First-principles data

Compound & Symmetry & Method & Result \\
\hline
orthorhombic Pd-Cu-Au compound Pd4Cu4Au3 & #71 & DFT-r2SCAN & states at Fermi level with spin-orbit coupling 0.29 per eV per atom \\
tetragonal ordered CaPd2Sn0.5Ge1.5 & #115 & DFT-r2SCAN & states at Fermi level with spin-orbit coupling 0.42 per eV per atom \\
rhombohedral Ni-Ru-Pt-Al compound NiRu2PtAl4 & #166 & DFT-r2SCAN & states at Fermi level with spin-orbit coupling 0.38 per eV per atom; cohesive energy with spin-orbit coupling 5.38 eV/atom \\
tetragonal Ni-Pt-Cu compound NiPt9Cu2 & #123 & DFT-r2SCAN & states at Fermi level with spin-orbit coupling 0.85 per eV per atom; cohesive energy with spin-orbit coupling 5.00 eV/atom \\
tetragonal Pd-Ti-Sn compound Pd2TiSn & #123 & DFT-r2SCAN & states at Fermi level with spin-orbit coupling 0.32 per eV per atom \\
tetragonal Sr2Ag3InSb4 (strontium silver indium antimonide) & #115 & r2SCAN+rVV10 & states at Fermi level with spin-orbit coupling 0.20 per eV per atom \\
orthorhombic CoIn2TeO8 & #65 & r2SCAN+U & states at Fermi level with spin-orbit coupling 0.20 per eV per atom \\
Ca2Pt2Zn & C2/c & DFT-r2SCAN & states at Fermi level with spin-orbit coupling 0.33 per eV per atom; cohesive energy with spin-orbit coupling 4.10 eV/atom \\
monoclinic Rh-Pd-Pt compound Rh2Pd2Pt3 & #12 & DFT-r2SCAN & states at Fermi level with spin-orbit coupling 1.33 per eV per atom \\
tetragonal Sc-Cu-Bi compound Sc2Cu2Bi & #127 & DFT-r2SCAN & states at Fermi level with spin-orbit coupling 0.32 per eV per atom \\
tetragonal Hf-Pd-Zn compound Hf3Pd12Zn & #123 & DFT-r2SCAN & states at Fermi level with spin-orbit coupling 0.37 per eV per atom \\
orthorhombic Sc4AuSnO (scandium gold tin oxide) & #63 & DFT-r2SCAN & states at Fermi level with spin-orbit coupling 0.54 per eV per atom \\
orthorhombic Sr-Au-Ga compound Sr4AuGa3 & #25 & DFT-r2SCAN & states at Fermi level with spin-orbit coupling 0.77 per eV per atom \\
tetragonal Ta-W-Mo compound TaWMo2 & #123 & DFT-r2SCAN & states at Fermi level with spin-orbit coupling 0.43 per eV per atom \\
monoclinic Na3PaHf2Se6 (sodium protactinium hafnium selenide) & #12 & DFT-r2SCAN & states at Fermi level with spin-orbit coupling 0.38 per eV per atom \\
rhombohedral titanium ditelluride & #166 & r2SCAN+rVV10 & states at Fermi level with spin-orbit coupling 0.43 per eV per atom \\
orthorhombic Sr2TlN (strontium thallium nitride) & #63 & r2SCAN+rVV10 & states at Fermi level with spin-orbit coupling 0.29 per eV per atom \\
monoclinic Ba2AuGaP (barium gold gallium phosphide) & #11 & r2SCAN+rVV10 & states at Fermi level with spin-orbit coupling 0.38 per eV per atom \\
orthorhombic YHf2NiCu2Al3 & #38 & DFT-r2SCAN & states at Fermi level with spin-orbit coupling 0.57 per eV per atom; cohesive energy with spin-orbit coupling 4.87 eV/atom \\
trigonal La3As2Te & #164 & r2SCAN+rVV10 & states at Fermi level with spin-orbit coupling 0.28 per eV per atom \\
monoclinic SnSbP & #12 & r2SCAN+rVV10 & states at Fermi level with spin-orbit coupling 0.25 per eV per atom \\
Pt5GeSi & P4/mmm & DFT-r2SCAN & states at Fermi level with spin-orbit coupling 0.13 per eV per atom \\
tetragonal Sr4Zn3Sb8 (strontium zinc antimonide) & #121 & r2SCAN+rVV10 & states at Fermi level with spin-orbit coupling 0.47 per eV per atom \\
tetragonal Cr3PtN (chromium platinum nitride) & #115 & DFT-r2SCAN & states at Fermi level with spin-orbit coupling 0.75 per eV per atom; cohesive energy with spin-orbit coupling 4.59 eV/atom \\
tetragonal Sc-Hf-Ru compound ScHf5Ru4 & #123 & DFT-r2SCAN & states at Fermi level with spin-orbit coupling 0.32 per eV per atom; cohesive energy with spin-orbit coupling 6.50 eV/atom \\
tetragonal Pd4Ag3Te (palladium silver telluride) & #139 & DFT-r2SCAN & states at Fermi level with spin-orbit coupling 0.42 per eV per atom \\
Ca4Pt & Cmce & r2SCAN+rVV10 & states at Fermi level with spin-orbit coupling 0.61 per eV per atom; cohesive energy with spin-orbit coupling 3.32 eV/atom \\
orthorhombic Ca-Au-In compound CaAu2In2 & #62 & DFT-r2SCAN & states at Fermi level with spin-orbit coupling 0.35 per eV per atom \\
orthorhombic Y4SiCSb & #63 & DFT-r2SCAN & states at Fermi level with spin-orbit coupling 0.55 per eV per atom \\
cubic Sr2MgPtO6 (strontium magnesium platinum oxide) & #225 & DFT-r2SCAN & states at Fermi level with spin-orbit coupling 0.41 per eV per atom \\
monoclinic Hf-Cu-Zn compound HfCuZn11 & #12 & DFT-r2SCAN & states at Fermi level with spin-orbit coupling 0.19 per eV per atom; cohesive energy with spin-orbit coupling 2.14 eV/atom \\
hexagonal Zr6AgSb2 (zirconium silver antimonide) & #189 & DFT-r2SCAN & states at Fermi level with spin-orbit coupling 0.75 per eV per atom \\